Simulation summary

BiAuO2 [No. 11] by r2SCAN → ρ 10.37 g/cm3, cohesive energy (E_coh) 3.66 eV/atom
HfV2O6 [No. 31] by r2SCAN+U → ρ 6.48 g/cm3, formation energy ΔEcp relative to the most competing phases 50 meV atom⁻¹